Simulation summary

| Formula | Symmetry | Theory | Remark | Energy of formation [eV per atom] | expt. |
|---|---|---|---|---|---|
| RuCo | Pmma, #51 | DFT-PBEsol | - | 0.08 | - |
| Al₅BP₆ | C2/m, #12 | TM | - | -0.12 | - |
| H8P2ClF | F-43m | DFT-PBEsol | - | -0.34 | - |
| Mg₂PtSn | Cmc2₁, #36 | DFT (r2SCAN) | - | -0.62 | - |
| ScRhSnAl₄ | P4/mmm, #123 | PET-OMat-S (machine-learned potential) | - | -0.56 | - |
| Sn₅Ge₁₀Pb | P3m1, #156 | vdW-DF-C09 | doubtful: it includes the strain energy of another functional's geometry | 0.10 | - |
| TaNbCo₄Mo₂ | P-4m2, #115 | DFT-PBEsol | - | 0.13 | - |
| Ti₂Co₅NiAl₄ | I4/mmm, #139 | DFT (r2SCAN) | - | -0.49 | - |
| BaAg2SnSi | I4mm | DFT (r2SCAN) | - | -0.33 | - |
| W16AgAu | C2/m | SOGGA | doubtful: it includes the strain energy of another functional's geometry | 0.26 | - |
| CdBe₄S₂Se₃ | I-4m2, #119 | DFT-PBEsol | - | -0.80 | - |
| Y3MoSe6 | R-3 | SOGGA | doubtful: it includes the strain energy of another functional's geometry | -1.34 | - |
| CaZnOS (calcium zinc oxysulfide) | P6₃mc, #186 | MACE-MPA-0 (machine-learned potential) | - | -1.95 | - |
| chalcopyrite silver indium diselenide | - | DFT-PBEsol | - | -0.37 | formation enthalpy -241.8 kJ/mol |
| W₂TiMoSe₈ | P3m1, #156 | rev-vdW-DF2 | - | -0.69 | - |
| CaFe2B2 | I4/mmm | hybrid DFT (HSE06) | doubtful: it includes the strain energy of another functional's geometry | 0.12 | - |
| Mg₂ZnAl | P4mm, #99 | r2SCAN+D4 | doubtful: it includes the strain energy of another functional's geometry | 0.03 | - |
| Co₁₃Ir₃ | P4/mmm, #123 | SevenNet-l3i5 (machine-learned potential) | - | 0.10 | - |
| Mg₂PbSe₂Te | Cmc2₁, #36 | DFT (LDA) | doubtful: it includes the strain energy of another functional's geometry | -0.82 | - |
| MnNbZn₆ | P4/mmm, #123 | DFT-PBEsol | - | -0.09 | - |
| SrCd₃Au₄ | P3m1, #156 | DFT (LDA) | doubtful: it includes the strain energy of another functional's geometry | -0.25 | - |
| Nb₄Pd₃PtSi₈ | I-42m, #121 | DFT (r2SCAN) | - | -0.51 | - |
| BaMn2NP | Cmcm | DFT (r2SCAN) | not the ground state; doubtful: it relaxed to a cell whose proportions differ from the given one's by over 8% | -0.64 | - |
| Al₂TaC₂ | C2/c, #15 | RPA@r2SCAN | - | -0.03 | - |